Calculated properties

According to HSE06, CsRbNbVN4 (space group F-43m) has a bulk modulus of 112 GPa. According to HSEsol, the Y3PtPd2Sn3 (10-10) surface (space group #189) (12.9 Å film) has a DOS near E_F (about ±0.2 eV) of 0.449 states/eV per atom. At the HSE06 level, Hf10Ga6N (space group #162) shows a calculated bandgap energy of 0.00 eV. At the SevenNet-l3i5+D3(BJ) (machine-learned potential) level, the Sb_Ti defect (site 3 of 3) in PbTi3O7 (space group #11) (1 in 12) shows a substitution energy of 5.74 eV. At the vdW-DF3-opt2 level, a 2D form of WReS4 (space group #59) (1 layer) shows a DOS near E_F (about ±0.2 eV) of 0.478 states/eV per atom. According to r2SCAN+SOC, V substituting for Ti (site 2 of 2) in Ti3SnC (space group C2/m) (1 in 18) has a DOS near E_F (about ±0.4 eV) of 0.884 states/eV per atom. According to PBEsol, the Mg2In5Bi (100) surface (space group #55) (6.8 Å film) (remark: doubtful: the cells may differ in a second way, such as a distortion that only some of them made, so their differences needn't come from the stated change) has a surface energy γ of 0.44 J m-2. According to vdW-DF-C09, LaYP2 (space group R-3m) has a DOS near E_F (about ±0.2 eV) of 0.113 states/eV per atom.